DFT results

Crystal  Symmetry  expt.  Method  Remark  Result
Mo₃HfS₈  P6̄m2  -  GFN1-xTB (tight binding)  doubtful: it relaxed to a cell whose proportions differ from the given one's by over 8%  elastic constant C33 77.37 GPa; elastic constant C44 6.39 GPa; Poisson's ratio (Hill average) 0.326
ordered GaSe₀.₇₅S₀.₂₅  P3m1  -  r2SCAN+D3(BJ)  -  elastic constant C33 34.64 GPa; elastic constant C44 8.90 GPa
Mg₂Pd₃O₈  P6₃mc  -  DFT (PBEsol)  -  elastic constant C33 138.4 GPa; elastic constant C44 42.28 GPa; Poisson's ratio (Hill average) 0.327; longitudinal speed of sound in a polycrystal 5.994 km/s; transverse speed of sound in a polycrystal 3.038 km/s; elastic Debye temperature 455.2 K
TaNb₂WRu₂  P4mm  -  DFT (PBEsol)  -  elastic constant C33 392.7 GPa; elastic constant C44 86.03 GPa; Poisson's ratio (Hill average) 0.356; longitudinal speed of sound in a polycrystal 5.297 km/s; transverse speed of sound in a polycrystal 2.505 km/s; elastic Debye temperature 334.1 K
NaMgSb  P4/nmm  -  DFT (PBEsol)  -  elastic constant C33 53.28 GPa; elastic constant C44 13.15 GPa; Poisson's ratio (Hill average) 0.262; longitudinal speed of sound in a polycrystal 3.817 km/s; transverse speed of sound in a polycrystal 2.168 km/s; elastic Debye temperature 239.1 K
3R-WS2  R3m  -  DFT (LDA)  -  elastic constant C33 65.57 GPa; elastic constant C44 28.42 GPa; Poisson's ratio (Hill average) 0.200
K2IBr  P4/mmm  -  r2SCAN+D4  -  elastic constant C33 41.35 GPa; elastic constant C44 4.48 GPa
hcp Zr  -  C33 166 GPa (hexagonal, single crystal, 298 K), C44 32.1 GPa (hexagonal, single crystal, 298 K)  DFT (PBE)  -  elastic constant C33 165.9 GPa; elastic constant C44 25.59 GPa; Drude plasma energy (mean over directions) 3.967 eV; Drude plasma energy (in the basal plane) 3.803 eV; Drude plasma energy (along c) 4.277 eV; resistivity times mean free path, ρλ (mean over directions) 13.56 10⁻¹⁶ Ω m²